Relaxed structures from a DFT study of interstitial Co in MgZnO2 (Pmc21)

They can include metastable forms and reference structures, such as a clean host or a free molecule. Learned potentials proposed many of the starting structures, and made any amorphous part.

A periodic cell (CoMg16O32Zn16, charge +1, net moment 2 μB), relaxed in HSE06 with forces of up to 0.11 eV/Å left:
65
Lattice="-6.5291 5.614 5.1527 -6.5291 5.614 -5.1527 -6.5291 -5.614 5.1527" pbc="T T T"
Mg -6.487 4.707 -2.691
O -8.122 3.759 -2.135
O -4.921 3.783 -2.004
O -9.79 6.518 -1.969
Zn -7.808 3.715 -0.277
Mg -9.793 0.791 -0.136
Zn -11.608 3.854 -0.128
Mg -6.508 0.916 -0.01
Zn -4.851 3.74 -0.031
Mg -13.062 6.583 0.01
Mg -9.823 6.591 0.012
Zn -11.439 9.346 -0.045
Mg -3.255 1.02 0.051
O -11.336 1.895 0.543
O -13.042 10.356 0.521
O -8.182 1.762 0.591
O -4.923 1.878 0.599
O -13.144 4.724 0.613
O -6.481 4.714 0.592
O -11.452 7.501 0.587
O -10.048 4.82 0.778
Co -9.597 3.021 0.993
Mg -6.552 -0.944 2.534
Mg -3.266 -0.942 2.524
Zn -14.69 7.447 2.497
Mg -9.798 -0.956 2.561
Zn -14.691 1.875 2.587
Zn -11.438 1.884 2.617
Zn -4.889 1.87 2.583
Mg -13.083 4.665 2.582
Mg -6.539 4.682 2.574
Zn -11.442 7.517 2.565
Zn -8.119 1.844 2.709
Mg -9.86 4.798 2.793
O -8.16 -1.843 3.145
O -4.905 -1.844 3.1
O -8.186 3.782 3.135
O -4.909 3.755 3.131
O -16.318 6.504 3.085
O -13.053 0.921 3.158
O -9.799 0.919 3.167
O -6.504 0.905 3.192
O -14.709 3.751 3.162
O -11.469 3.759 3.201
O -13.07 6.55 3.174
O -9.802 6.66 3.25
Mg -6.505 -4.61 5.124
Zn -8.193 -1.87 5.119
Mg -13.053 0.974 5.133
Mg -9.805 0.955 5.144
Zn -14.696 3.71 5.14
Zn -8.155 3.781 5.14
Zn -11.445 3.742 5.177
O -9.797 -0.916 5.72
O -14.694 1.836 5.732
O -11.427 1.864 5.722
O -8.172 1.89 5.677
O -16.335 4.634 5.745
O -13.081 4.684 5.737
O -9.802 4.729 5.7
O -8.128 -3.729 5.756
Mg -9.801 -0.992 7.671
Zn -14.687 1.892 7.715
Zn -11.425 1.868 7.696
O -13.052 0.945 8.313

A periodic cell (CoMg16O32Zn16, charge -1), relaxed in HSE06 with forces of up to 0.12 eV/Å left:
65
Lattice="-6.5291 5.614 5.1527 -6.5291 5.614 -5.1527 -6.5291 -5.614 5.1527" pbc="T T T"
Mg -6.392 4.741 -2.656
Mg -9.772 4.643 -2.497
O -8.018 3.831 -2.144
O -4.86 3.729 -1.995
O -9.808 6.529 -1.935
Zn -7.679 4.016 -0.185
Mg -9.926 0.771 -0.087
Zn -11.59 3.734 -0.071
Mg -6.594 0.919 0.026
Mg -3.295 0.942 0.042
Zn -4.782 3.703 -0.022
Mg -9.845 6.546 0.044
Zn -11.474 9.294 -0.043
O -11.478 1.815 0.591
O -4.944 1.839 0.602
O -13.159 4.681 0.621
O -6.184 4.904 0.607
O -11.479 7.465 0.605
O -13.012 10.336 0.572
O -8.311 1.475 0.665
Co -9.381 3.053 0.718
O -10.182 4.798 0.761
Mg -9.773 -0.952 2.568
Mg -6.571 -0.926 2.567
Zn -14.691 1.844 2.603
Zn -4.934 1.833 2.597
Zn -11.332 1.925 2.579
Zn -8.223 1.936 2.616
Mg -13.061 4.648 2.591
Mg -6.534 4.664 2.551
Zn -11.442 7.452 2.585
Mg -9.792 4.64 2.674
Zn -14.707 7.5 2.659
O -8.164 -1.89 3.146
O -4.943 -1.845 3.12
O -4.905 3.723 3.136
O -16.355 6.472 3.115
O -6.569 0.925 3.214
O -13.019 0.966 3.169
O -14.695 3.728 3.183
O -13.073 6.519 3.208
O -9.802 6.545 3.233
O -9.815 0.87 3.276
O -11.46 3.764 3.26
O -8.113 3.807 3.328
Mg -6.582 -4.667 5.138
Zn -8.175 -1.914 5.127
Mg -12.98 1.096 5.126
Mg -9.794 0.936 5.23
Mg -6.574 0.937 5.186
Zn -14.708 3.725 5.164
Zn -11.408 3.793 5.221
Zn -8.153 3.742 5.279
O -14.698 1.823 5.734
O -8.194 -3.774 5.765
O -9.738 -0.954 5.764
O -11.374 1.933 5.778
O -8.174 1.851 5.814
O -16.383 4.571 5.755
O -13.084 4.665 5.769
O -9.793 4.721 5.836
Mg -9.793 -1.014 7.705
Zn -14.712 1.839 7.72
Zn -11.439 1.872 7.74
O -13.071 0.929 8.333

A periodic cell (CoMg16O32Zn16, charge -1, net moment 2 μB), relaxed in HSE06 with forces of up to 0.15 eV/Å left:
65
Lattice="-6.5291 5.614 5.1527 -6.5291 5.614 -5.1527 -6.5291 -5.614 5.1527" pbc="T T T"
Mg -6.402 4.734 -2.699
Mg -9.778 4.648 -2.546
O -8.034 3.818 -2.185
O -4.88 3.742 -1.989
O -9.808 6.509 -1.926
Zn -7.621 4.063 -0.281
Mg -9.934 0.744 -0.066
Zn -11.624 3.736 -0.055
Mg -6.592 0.931 0.033
Mg -3.296 0.965 0.045
Zn -4.787 3.716 -0.011
Mg -13.094 6.544 0.04
Mg -9.832 6.537 0.049
Zn -11.46 9.274 -0.035
O -13.018 10.334 0.529
O -11.464 1.828 0.593
O -4.949 1.852 0.606
O -6.2 4.905 0.65
O -11.47 7.444 0.616
O -8.321 1.514 0.695
Co -9.324 3.076 0.675
O -13.155 4.689 0.652
O -10.126 4.75 0.756
Mg -9.777 -0.957 2.589
Mg -6.553 -0.945 2.564
Zn -14.704 1.844 2.612
Zn -4.918 1.832 2.6
Zn -11.379 1.9 2.591
Mg -13.076 4.651 2.618
Mg -6.527 4.671 2.586
Zn -14.705 7.484 2.614
Zn -11.452 7.466 2.598
Zn -8.191 1.872 2.68
Mg -9.818 4.674 2.714
O -4.921 -1.854 3.144
O -4.902 3.72 3.148
O -16.344 6.48 3.14
O -8.155 -1.88 3.159
O -13.033 0.94 3.173
O -6.551 0.903 3.223
O -14.703 3.727 3.195
O -11.461 3.751 3.24
O -13.085 6.526 3.219
O -9.808 6.557 3.236
O -9.824 0.887 3.259
O -8.142 3.774 3.255
Mg -6.581 -4.65 5.14
Zn -8.18 -1.903 5.139
Mg -12.985 1.091 5.136
Mg -9.803 0.942 5.215
Zn -14.713 3.715 5.175
Zn -11.421 3.795 5.206
Zn -8.157 3.75 5.231
O -14.696 1.816 5.741
O -8.191 -3.762 5.774
O -9.743 -0.934 5.767
O -11.376 1.939 5.776
O -8.174 1.861 5.773
O -16.382 4.565 5.781
O -13.087 4.674 5.766
O -9.792 4.724 5.788
Mg -9.795 -1.008 7.71
Zn -14.709 1.851 7.727
Zn -11.436 1.863 7.741
O -13.071 0.936 8.342

A periodic cell (CoMg16O32Zn16, charge +4, net moment 1 μB), relaxed in HSE06 with forces of up to 0.30 eV/Å left:
65
Lattice="-6.5291 5.614 5.1527 -6.5291 5.614 -5.1527 -6.5291 -5.614 5.1527" pbc="T T T"
Mg -6.525 4.602 -2.676
O -8.158 3.724 -2.042
O -4.877 3.74 -1.994
O -9.761 6.442 -2.021
Zn -11.629 3.648 -0.072
Zn -8.158 3.641 -0.121
Zn -4.688 3.648 -0.072
Mg -9.854 6.567 -0.093
Mg -3.211 0.925 -0.033
Mg -9.805 0.954 -0.013
Mg -6.511 0.954 -0.014
Zn -11.322 9.314 0.051
O -11.467 1.844 0.524
O -4.849 1.844 0.523
O -13.021 10.271 0.466
O -8.158 1.852 0.553
O -13.027 4.752 0.612
O -11.4 7.452 0.604
O -9.509 4.835 0.871
O -6.805 4.833 0.868
Co -8.155 5.607 1.878
Mg -3.262 -1.012 2.476
Zn -14.687 1.824 2.533
Zn -11.503 1.812 2.521
Zn -4.813 1.813 2.521
Zn -8.159 1.883 2.504
Zn -11.445 7.47 2.537
Mg -9.822 -0.815 2.605
Mg -6.494 -0.815 2.605
Mg -16.26 4.66 2.576
Mg -13.115 4.66 2.576
Zn -14.687 7.44 2.551
Mg -10.057 4.491 2.818
Mg -6.26 4.492 2.816
O -8.158 4.023 3.005
O -9.564 6.429 3.038
O -13.085 0.828 3.132
O -4.909 -1.874 3.159
O -9.802 1.061 3.16
O -6.515 1.062 3.159
O -11.633 3.628 3.226
O -4.684 3.629 3.225
O -14.688 3.684 3.198
O -16.346 6.522 3.173
O -13.028 6.522 3.172
O -8.158 -1.605 3.258
Mg -6.576 -4.689 5.121
Mg -12.992 0.954 5.06
Mg -9.79 1.011 5.135
Mg -6.526 1.011 5.135
Zn -14.687 3.919 5.111
Zn -8.158 -1.783 5.241
Zn -11.524 3.7 5.203
Zn -8.158 3.748 5.172
O -9.824 4.657 5.618
O -8.158 -3.707 5.677
O -8.158 1.899 5.711
O -9.819 -0.862 5.764
O -11.446 1.838 5.756
O -16.291 4.704 5.806
O -13.083 4.704 5.806
O -14.688 1.54 5.974
Zn -11.4 1.857 7.689
Zn -14.687 2.263 7.892
O -13.28 0.815 8.193

A periodic cell (CoMg16O32Zn16, charge +3, net moment 4 μB), relaxed in HSE06:
65
Lattice="-6.5291 5.614 5.1527 -6.5291 5.614 -5.1527 -6.5291 -5.614 5.1527" pbc="T T T"
Mg -6.546 4.694 -2.56
O -4.934 3.732 -2
O -8.182 3.775 -2.011
O -9.719 6.554 -1.881
Zn -11.412 3.757 -0.078
Mg -3.252 0.987 0.003
Zn -8.155 3.711 -0.041
Zn -4.888 3.777 -0.02
Mg -9.802 6.49 0.079
Zn -11.471 9.387 0.052
Mg -9.991 1.003 0.167
O -13.07 4.734 0.406
O -8.137 1.681 0.456
O -11.55 1.941 0.635
O -9.788 4.606 0.608
O -6.546 4.63 0.609
O -11.447 7.468 0.573
O -13.091 10.339 0.624
O -4.735 1.982 0.731
Mg -6.353 1.09 0.944
Mg -12.967 4.537 2.321
Zn -14.795 7.669 2.344
Mg -9.828 -0.981 2.577
Mg -6.571 -1.041 2.64
Mg -3.27 -0.897 2.563
Zn -14.662 1.877 2.612
Zn -11.493 1.887 2.616
Mg -9.802 4.649 2.579
Mg -6.529 4.66 2.58
Zn -11.4 7.505 2.556
Zn -8.271 1.907 2.659
Zn -4.676 2.008 2.732
O -6.498 0.956 2.955
O -8.21 -1.906 3.128
O -4.882 -1.87 3.099
O -9.842 0.91 3.104
O -8.164 3.751 3.137
O -13.167 6.455 3.065
O -13.079 0.942 3.236
O -11.436 3.761 3.167
O -4.882 3.837 3.23
O -9.836 6.519 3.183
O -14.637 3.98 3.283
O -16.114 6.498 3.329
Co -14.336 5.815 4.209
Mg -6.529 0.999 5.016
Zn -8.223 -1.851 5.111
Mg -9.837 0.98 5.082
Zn -11.457 3.779 5.133
Zn -8.191 3.831 5.123
Mg -6.588 -4.635 5.173
Mg -13.048 0.902 5.2
Zn -14.8 3.544 5.305
O -8.178 1.892 5.595
O -9.801 -0.854 5.74
O -16.307 4.715 5.744
O -9.841 4.729 5.748
O -13.209 4.81 5.667
O -8.176 -3.686 5.805
O -14.69 1.753 5.811
O -11.433 1.891 5.763
Mg -9.825 -0.925 7.684
Zn -11.442 1.871 7.725
Zn -14.696 1.803 7.792
O -13.023 0.915 8.354

A periodic cell (CoMg16O32Zn16, charge +4, net moment 1 μB), relaxed in DD-RSH-CAM:
65
Lattice="-6.5291 5.614 5.1527 -6.5291 5.614 -5.1527 -6.5291 -5.614 5.1527" pbc="T T T"
Mg -6.519 4.616 -2.675
O -8.158 3.736 -2.058
O -4.866 3.75 -2.023
O -9.757 6.456 -2.028
Zn -8.158 3.608 -0.15
Zn -11.721 3.595 -0.13
Zn -4.596 3.596 -0.129
Mg -9.845 6.598 -0.111
Mg -3.223 0.915 -0.012
Mg -9.812 0.959 -0.021
Mg -6.504 0.958 -0.022
Zn -11.327 9.308 0.064
O -11.463 1.841 0.538
O -4.853 1.841 0.538
O -13.026 10.263 0.475
O -8.158 1.848 0.557
O -13.029 4.746 0.614
O -11.397 7.44 0.597
O -9.536 4.811 0.83
O -6.781 4.811 0.83
Co -8.157 5.622 1.89
Mg -3.268 -0.998 2.478
Zn -14.687 1.841 2.516
Zn -11.487 1.83 2.536
Zn -4.829 1.829 2.536
Zn -8.158 1.891 2.523
Zn -14.687 7.437 2.539
Zn -11.423 7.451 2.543
Mg -9.803 -0.821 2.575
Mg -6.514 -0.82 2.575
Mg -16.276 4.675 2.573
Mg -13.098 4.675 2.573
Mg -10.036 4.523 2.9
Mg -6.28 4.524 2.898
O -8.158 3.978 3.028
O -4.921 -1.864 3.129
O -13.088 0.842 3.126
O -9.645 6.464 3.108
O -8.158 -1.625 3.249
O -9.801 1.038 3.157
O -6.515 1.038 3.157
O -11.616 3.648 3.231
O -4.701 3.648 3.231
O -14.687 3.709 3.168
O -16.34 6.532 3.174
O -13.034 6.533 3.174
Mg -13.001 0.983 5.043
Mg -6.564 -4.699 5.142
Mg -9.796 0.996 5.126
Mg -6.52 0.996 5.126
Zn -14.688 3.976 5.074
Zn -8.159 -1.769 5.241
Zn -11.519 3.694 5.217
Zn -8.158 3.723 5.192
O -9.82 4.65 5.628
O -8.158 -3.707 5.661
O -11.448 1.825 5.749
O -8.158 1.87 5.705
O -9.816 -0.867 5.767
O -16.295 4.716 5.786
O -13.08 4.716 5.786
O -14.688 1.548 5.953
Zn -11.422 1.837 7.695
Zn -14.686 2.207 7.979
O -13.199 0.85 8.263

A periodic cell (CoMg16O32Zn16, charge +4, net moment 3 μB), relaxed in DD-RSH-CAM with forces of up to 0.11 eV/Å left:
65
Lattice="-6.5291 5.614 5.1527 -6.5291 5.614 -5.1527 -6.5291 -5.614 5.1527" pbc="T T T"
Mg -6.492 4.662 -2.671
O -8.144 3.735 -2.11
O -9.764 6.48 -2.146
O -4.89 3.752 -1.993
Zn -7.826 3.486 -0.26
Mg -9.874 6.717 -0.238
Zn -11.545 3.691 -0.066
Mg -6.5 0.891 -0.015
Mg -9.8 0.953 -0.015
Zn -4.771 3.718 -0.049
Zn -11.351 9.348 0.047
Mg -3.235 1.014 0.064
O -8.136 1.826 0.549
O -11.44 1.861 0.525
O -4.9 1.874 0.524
O -13.016 10.309 0.511
O -13.021 4.742 0.61
O -11.409 7.474 0.585
O -6.742 4.742 0.747
O -9.828 4.854 0.653
Co -8.283 5.584 1.798
Mg -3.271 -1.006 2.444
Zn -4.88 1.848 2.504
Zn -14.639 1.864 2.492
Zn -11.453 1.867 2.521
Zn -8.174 1.898 2.519
Zn -14.691 7.399 2.529
Zn -11.425 7.464 2.546
Mg -9.816 -0.844 2.59
Mg -6.525 -0.84 2.625
Mg -16.257 4.663 2.585
Mg -13.062 4.664 2.571
Mg -6.266 4.535 2.728
O -8.172 4.011 2.975
O -4.906 -1.865 3.118
O -13.062 0.877 3.126
O -9.658 6.44 3.11
O -8.174 -1.655 3.243
O -9.794 1.025 3.166
O -6.53 1.034 3.168
O -14.668 3.704 3.194
O -4.719 3.66 3.22
O -16.335 6.521 3.181
O -13.033 6.526 3.18
O -11.587 3.661 3.281
Mg -9.972 4.536 3.485
Mg -6.529 -4.671 5.115
Mg -13.005 0.92 5.053
Mg -9.796 0.979 5.134
Mg -6.518 0.985 5.137
Zn -14.706 3.885 5.127
Zn -8.153 -1.746 5.234
Zn -8.066 3.711 5.237
Zn -11.627 3.613 5.275
O -9.82 4.651 5.509
O -8.13 -3.691 5.632
O -8.158 1.87 5.703
O -9.818 -0.877 5.78
O -11.455 1.781 5.774
O -16.302 4.708 5.791
O -13.108 4.686 5.833
O -14.733 1.517 5.908
Zn -11.426 1.831 7.727
Zn -14.671 2.161 8.053
O -13.215 0.826 8.229

A periodic cell (CoMg16O32Zn16, charge +3), relaxed in DD-RSH-CAM with forces of up to 0.26 eV/Å left:
65
Lattice="-6.5291 5.614 5.1527 -6.5291 5.614 -5.1527 -6.5291 -5.614 5.1527" pbc="T T T"
Mg -6.526 4.692 -2.582
O -8.165 3.781 -2.013
O -4.868 3.782 -2.04
O -9.768 6.552 -1.924
Zn -8.166 3.726 -0.051
Mg -3.213 0.966 0.014
Zn -11.501 3.812 -0.037
Zn -4.83 3.811 -0.035
Mg -9.822 6.46 0.03
Zn -11.435 9.388 -0.024
Mg -10.044 1.124 0.194
Mg -6.288 1.123 0.186
O -8.166 1.632 0.446
O -4.722 1.976 0.649
O -9.806 4.593 0.596
O -6.525 4.593 0.596
O -13.09 4.782 0.581
O -11.414 7.494 0.599
O -13.038 10.333 0.606
O -11.611 1.978 0.652
Mg -9.76 -0.91 2.539
Mg -6.569 -0.914 2.539
Mg -13.018 4.68 2.519
Zn -14.694 7.578 2.49
Zn -11.311 7.553 2.547
Mg -3.274 -0.924 2.571
Zn -14.694 1.818 2.58
Zn -11.507 1.922 2.636
Zn -8.163 1.872 2.573
Zn -4.825 1.92 2.635
Mg -9.798 4.636 2.572
Mg -6.532 4.636 2.571
O -8.165 -1.875 3.103
O -4.93 -1.836 3.112
O -9.822 0.958 3.086
O -6.508 0.955 3.088
O -8.165 3.735 3.137
O -13.091 0.94 3.232
O -11.448 3.792 3.185
O -4.883 3.79 3.183
O -9.825 6.508 3.202
O -14.697 4.016 3.362
O -16.095 6.432 3.411
O -13.306 6.428 3.412
Co -14.697 5.617 4.455
Zn -8.165 -1.816 5.115
Mg -9.796 1.009 5.083
Mg -6.533 1.009 5.084
Zn -11.423 3.771 5.132
Zn -8.165 3.787 5.136
Mg -6.587 -4.648 5.167
Mg -13.034 0.847 5.186
Zn -14.695 3.406 5.312
O -16.124 4.813 5.63
O -13.268 4.813 5.629
O -9.77 -0.832 5.732
O -8.165 1.894 5.702
O -8.165 -3.681 5.781
O -14.694 1.645 5.833
O -11.442 1.879 5.756
O -9.821 4.719 5.758
Mg -9.844 -0.934 7.669
Zn -11.525 1.927 7.709
Zn -14.689 1.806 7.818
O -13.028 0.893 8.355

A periodic cell (CoMg16O32Zn16, charge +3, net moment 4 μB), relaxed in DD-RSH-CAM with forces of up to 0.15 eV/Å left:
65
Lattice="-6.5291 5.614 5.1527 -6.5291 5.614 -5.1527 -6.5291 -5.614 5.1527" pbc="T T T"
Mg -6.529 4.702 -2.577
O -4.873 3.781 -2.051
O -8.162 3.784 -2.004
O -9.766 6.554 -1.916
Zn -4.843 3.802 -0.052
Mg -3.217 0.967 0.018
Zn -8.162 3.74 -0.033
Zn -11.488 3.809 -0.045
Mg -9.821 6.469 0.035
Zn -11.442 9.384 -0.017
Mg -10.041 1.158 0.212
Mg -6.31 1.109 0.298
O -8.175 1.708 0.485
O -9.81 4.606 0.607
O -6.516 4.604 0.605
O -13.088 4.782 0.556
O -11.424 7.492 0.596
O -13.034 10.337 0.612
O -11.617 1.985 0.663
O -4.728 1.975 0.653
Mg -9.759 -0.916 2.542
Mg -12.997 4.634 2.476
Zn -14.732 7.614 2.46
Mg -6.55 -0.944 2.563
Mg -3.269 -0.915 2.578
Zn -14.697 1.857 2.59
Zn -11.513 1.916 2.648
Zn -8.172 1.889 2.579
Zn -4.812 1.921 2.642
Mg -9.797 4.641 2.58
Mg -6.535 4.645 2.577
Zn -11.328 7.545 2.55
O -8.167 -1.883 3.096
O -4.91 -1.85 3.119
O -9.825 0.955 3.076
O -6.505 0.95 3.058
O -8.164 3.746 3.148
O -13.097 0.942 3.238
O -11.442 3.788 3.195
O -4.891 3.788 3.19
O -9.834 6.51 3.206
O -14.704 3.938 3.301
O -16.196 6.473 3.344
O -13.293 6.423 3.405
Co -14.696 5.625 4.364
Zn -8.169 -1.829 5.106
Mg -9.798 1.004 5.071
Mg -6.535 1.008 5.062
Zn -8.161 3.8 5.136
Mg -6.589 -4.643 5.17
Mg -13.03 0.853 5.193
Zn -11.414 3.764 5.153
Zn -14.655 3.406 5.347
O -16.108 4.821 5.621
O -9.776 -0.839 5.705
O -8.163 1.893 5.689
O -13.212 4.769 5.672
O -8.169 -3.684 5.777
O -14.694 1.645 5.838
O -11.431 1.87 5.754
O -9.811 4.721 5.767
Mg -9.874 -0.952 7.628
Zn -11.475 1.893 7.723
Zn -14.688 1.796 7.825
O -13.027 0.896 8.36

A periodic cell (CoMg16O32Zn16, charge +2, net moment 3 μB), relaxed in DD-RSH-CAM with forces of up to 0.21 eV/Å left:
65
Lattice="-6.5291 5.614 5.1527 -6.5291 5.614 -5.1527 -6.5291 -5.614 5.1527" pbc="T T T"
Mg -6.565 4.648 -2.658
O -8.181 3.73 -2.071
O -4.919 3.844 -2.026
O -9.794 6.493 -1.977
Mg -9.793 0.839 -0.145
Zn -11.522 3.806 -0.14
Zn -8.065 3.806 -0.138
Mg -6.552 0.986 -0.03
Mg -3.266 1.06 0.039
Zn -4.895 3.777 -0.038
Mg -9.796 6.535 -0.001
Mg -13.014 6.554 0.039
Zn -11.419 9.339 -0.033
O -13.064 10.332 0.528
O -11.325 1.904 0.633
O -8.262 1.906 0.634
O -4.938 1.899 0.587
O -13.056 4.697 0.6
O -6.531 4.696 0.604
O -11.402 7.467 0.591
O -9.795 4.602 0.691
Co -9.805 2.81 1.667
Mg -6.497 -0.966 2.496
Mg -3.265 -0.95 2.482
Mg -9.793 -0.911 2.531
Zn -14.693 7.458 2.489
Zn -14.743 1.884 2.567
Zn -4.845 1.883 2.567
Mg -13.051 4.669 2.557
Mg -6.538 4.667 2.561
Zn -11.445 7.574 2.569
Zn -7.921 1.759 2.726
Zn -11.66 1.763 2.761
Mg -9.796 4.934 2.763
O -8.254 3.713 3.044
O -4.879 -1.884 3.078
O -8.141 -1.772 3.127
O -9.793 1.052 3.059
O -11.339 3.716 3.051
O -14.684 3.758 3.133
O -4.903 3.759 3.132
O -16.324 6.515 3.083
O -13.191 0.843 3.225
O -6.397 0.843 3.225
O -13.057 6.552 3.154
O -9.794 6.726 3.243
Mg -6.508 -4.626 5.124
Zn -8.165 -1.837 5.115
Mg -9.79 0.977 5.094
Zn -14.699 3.725 5.121
Zn -11.428 3.768 5.115
Zn -8.163 3.764 5.108
Mg -13.108 0.936 5.194
O -11.445 1.872 5.629
O -8.144 1.874 5.639
O -9.794 4.747 5.641
O -8.124 -3.714 5.739
O -9.794 -0.882 5.687
O -14.718 1.853 5.744
O -16.324 4.677 5.723
O -13.056 4.718 5.684
Zn -11.425 1.844 7.638
Mg -9.794 -0.97 7.652
Zn -14.672 1.96 7.722
O -13.06 0.937 8.306

A periodic cell (CoMg16O32Zn16, charge +1, net moment 2 μB), relaxed in DD-RSH-CAM with forces of up to 0.11 eV/Å left:
65
Lattice="-6.5291 5.614 5.1527 -6.5291 5.614 -5.1527 -6.5291 -5.614 5.1527" pbc="T T T"
Mg -6.474 4.717 -2.704
O -8.1 3.764 -2.184
O -4.916 3.792 -2.009
O -9.792 6.514 -1.959
Zn -7.804 3.71 -0.322
Mg -9.785 0.788 -0.143
Zn -11.61 3.873 -0.14
Zn -11.435 9.345 -0.051
Mg -6.509 0.91 -0.006
Zn -4.848 3.743 -0.029
Mg -13.058 6.579 0.014
Mg -9.827 6.58 0.023
Mg -3.254 1.013 0.053
O -13.03 10.362 0.517
O -8.181 1.765 0.617
O -11.321 1.908 0.558
O -4.92 1.874 0.594
O -13.144 4.727 0.616
O -6.486 4.701 0.58
O -11.452 7.501 0.588
O -10.066 4.824 0.812
Co -9.603 3.024 1.001
Mg -6.553 -0.939 2.53
Mg -3.262 -0.939 2.524
Zn -14.693 7.447 2.481
Mg -9.795 -0.949 2.553
Zn -14.697 1.87 2.586
Zn -11.457 1.873 2.646
Zn -4.887 1.866 2.583
Mg -13.083 4.671 2.583
Mg -6.545 4.68 2.564
Zn -11.444 7.52 2.571
Zn -8.106 1.83 2.737
Mg -9.867 4.817 2.808
O -8.161 -1.836 3.141
O -4.91 -1.839 3.088
O -8.199 3.78 3.134
O -4.912 3.756 3.121
O -16.315 6.5 3.087
O -13.063 0.914 3.169
O -9.802 0.921 3.171
O -6.495 0.896 3.206
O -14.708 3.752 3.155
O -11.465 3.762 3.2
O -13.076 6.551 3.18
O -9.805 6.665 3.26
Mg -6.499 -4.613 5.118
Zn -8.191 -1.865 5.121
Mg -9.809 0.946 5.143
Mg -13.062 0.96 5.141
Zn -14.697 3.708 5.137
Zn -8.151 3.785 5.146
Zn -11.446 3.743 5.18
O -9.795 -0.917 5.726
O -14.698 1.834 5.734
O -11.433 1.856 5.714
O -8.172 1.88 5.66
O -16.333 4.641 5.739
O -13.084 4.684 5.74
O -9.802 4.729 5.704
O -8.126 -3.732 5.751
Mg -9.802 -0.988 7.672
Zn -14.688 1.893 7.721
Zn -11.422 1.867 7.693
O -13.049 0.941 8.312

A periodic cell (CoMg16O32Zn16, charge -1), relaxed in DD-RSH-CAM:
65
Lattice="-6.5291 5.614 5.1527 -6.5291 5.614 -5.1527 -6.5291 -5.614 5.1527" pbc="T T T"
Mg -6.385 4.748 -2.691
Mg -9.776 4.656 -2.531
O -8.018 3.844 -2.24
O -4.865 3.74 -1.999
O -9.808 6.524 -1.926
Zn -7.666 4.016 -0.269
Mg -9.901 0.748 -0.074
Zn -11.59 3.767 -0.064
Mg -6.605 0.922 0.04
Mg -3.284 0.949 0.039
Zn -4.799 3.718 -0.012
Mg -13.098 6.539 0.046
Zn -11.469 9.284 -0.049
Mg -9.843 6.527 0.056
O -12.997 10.355 0.545
O -11.422 1.849 0.596
O -4.934 1.838 0.598
O -13.164 4.681 0.638
O -6.191 4.911 0.617
O -11.479 7.457 0.609
Co -9.368 3.032 0.734
O -8.32 1.412 0.75
O -10.19 4.787 0.788
Mg -9.776 -0.943 2.566
Mg -6.57 -0.93 2.559
Zn -14.701 1.847 2.606
Zn -4.926 1.833 2.593
Zn -11.368 1.911 2.607
Mg -13.068 4.657 2.602
Mg -6.548 4.668 2.55
Zn -14.705 7.503 2.629
Zn -11.449 7.46 2.594
Zn -8.199 1.879 2.667
Mg -9.819 4.67 2.691
O -8.167 -1.88 3.149
O -4.94 -1.839 3.126
O -4.912 3.724 3.131
O -16.348 6.473 3.132
O -6.543 0.905 3.237
O -13.028 0.96 3.171
O -14.702 3.733 3.183
O -13.081 6.523 3.219
O -9.803 6.559 3.238
O -9.834 0.876 3.279
O -11.466 3.76 3.255
O -8.146 3.785 3.296
Mg -6.546 -4.645 5.136
Zn -8.18 -1.904 5.135
Mg -12.983 1.081 5.136
Mg -9.803 0.926 5.223
Zn -14.711 3.723 5.168
Zn -11.413 3.791 5.215
Zn -8.148 3.756 5.266
O -14.696 1.825 5.735
O -8.175 -3.773 5.761
O -9.742 -0.954 5.771
O -8.178 1.847 5.783
O -11.376 1.931 5.775
O -16.389 4.557 5.758
O -13.08 4.663 5.767
O -9.799 4.729 5.808
Mg -9.801 -1.004 7.707
Zn -14.705 1.846 7.724
Zn -11.431 1.871 7.74
O -13.065 0.935 8.339

A periodic cell (CoMg16O32Zn16, charge -1, net moment 2 μB), relaxed in DD-RSH-CAM:
65
Lattice="-6.5291 5.614 5.1527 -6.5291 5.614 -5.1527 -6.5291 -5.614 5.1527" pbc="T T T"
Mg -6.408 4.74 -2.711
Mg -9.788 4.669 -2.571
O -8.053 3.828 -2.247
O -4.882 3.758 -1.994
O -9.806 6.518 -1.929
Zn -7.612 4.029 -0.317
Mg -9.905 0.703 -0.066
Zn -11.628 3.788 -0.062
Mg -6.593 0.928 0.041
Mg -3.277 0.972 0.038
Zn -4.814 3.72 -0.002
Mg -9.837 6.538 0.05
Zn -11.471 9.273 -0.037
Mg -13.086 6.534 0.053
O -13.012 10.353 0.522
O -4.929 1.837 0.608
O -11.403 1.861 0.583
O -11.475 7.45 0.618
Co -9.386 3.008 0.709
O -13.174 4.686 0.655
O -6.202 4.922 0.657
O -8.322 1.403 0.774
O -10.165 4.781 0.789
Mg -9.779 -0.951 2.577
Mg -6.555 -0.939 2.557
Zn -14.701 1.847 2.611
Zn -4.917 1.84 2.599
Zn -11.385 1.897 2.606
Mg -13.079 4.656 2.615
Mg -6.533 4.681 2.579
Zn -14.7 7.486 2.597
Zn -11.456 7.477 2.604
Zn -8.168 1.835 2.717
Mg -9.833 4.704 2.72
O -4.921 -1.846 3.139
O -4.908 3.728 3.148
O -16.34 6.474 3.149
O -8.157 -1.869 3.156
O -13.033 0.944 3.173
O -6.521 0.886 3.249
O -14.707 3.733 3.19
O -11.464 3.754 3.232
O -8.159 3.768 3.239
O -13.084 6.521 3.22
O -9.802 6.577 3.24
O -9.834 0.881 3.271
Mg -6.54 -4.634 5.145
Zn -8.19 -1.9 5.14
Mg -12.99 1.084 5.141
Mg -9.813 0.929 5.219
Zn -14.705 3.723 5.174
Zn -11.414 3.789 5.199
Zn -8.155 3.753 5.236
O -14.697 1.829 5.739
O -8.166 -3.766 5.767
O -9.751 -0.946 5.768
O -8.174 1.845 5.751
O -11.381 1.937 5.772
O -16.389 4.539 5.774
O -13.07 4.666 5.765
O -9.797 4.74 5.77
Mg -9.801 -1.004 7.704
Zn -14.701 1.859 7.726
Zn -11.427 1.863 7.737
O -13.065 0.946 8.355
